PBEsol gives monoclinic Fe$_2$Co$_2$Al$_7$ in C2/m a ΔH$_f$ of -0.39 eV atom⁻¹.